compound	case	theory	remark	result
α-cristobalite SiO2(101) with 2.4 OSiMe3 and 2.4 OH per nm²	etch step (*O)Si(CH3)3 + HF(g) → (*O)SiF(CH3)2 + CH4(g) (HF replacing CH3), 1.63 nm² cell	r2SCAN+rVV10	not checked against measurements	binding energy of the reactant on the surface before reaction (negative if bound) -0.41 eV; reaction energy at infinite separation of both reactants and products -1.80 eV; best-site net reaction energy including product desorption, relative to the separated reactants -2.02 eV; energy of reaction from the isolated reactants to the adsorbed products, without desorption -1.97 eV
Si0.5Ge0.5(100)-(2×1) with one Cl per dimer atom	etch step (*Ge)(*GeCl)(*Si)SiCl + Cl2(g) → (*GeCl)(*Si)SiCl2 + *GeCl (Cl2 breaking the Si-Ge back bond), surface unit cell of 1.22 nm²	rev-vdW-DF2//r2SCAN+rVV10	not checked against measurements; one random arrangement of the alloy	binding energy of the reactant on the surface before reaction (negative if bound) -0.19 eV; ΔE from the separated reactants to the product -1.40 eV
AlF3/α-AlF3(01-12) with one AlF3 unit added	ligand transfer F* + Si(CH3)4 → CH3* + SiF(CH3)3, which hands CH3 to the added Al atom (originally bonded to 5 F), surface unit cell of 1.92 nm²	RPBE//r2SCAN+rVV10	not checked against measurements	binding energy of the reactant on the surface before reaction (negative if bound) 0.17 eV; energy of reaction from the isolated reactants to the adsorbed products, without desorption -0.19 eV; ΔE (separated reactants → separated products, most stable surface structure found) 0.13 eV
hydrogen-terminated 4H-SiC (0001) with bilayer-height steps	reaction CH4(g) + H* → CH3* + H2(g) (exchange with a surface group; the two bonds swap partners) at a surface C atom at a step's edge, surface cell area 2.62 nm²	rev-vdW-DF2//r2SCAN+rVV10	not checked against measurements	pre-reaction adsorption energy, negative when bound -0.14 eV; E_rxn (separated products vs. separated reactants) 1.10 eV